First-principles data

## Ga4Te5Se [Cm]
vdW-DF2 results
remark: doubtful: the cell and its end members may not have kept one structure
mixing enthalpy with respect to C2/m Ga2Se3 and C2/m Ga2Te3: 13.20 meV/atom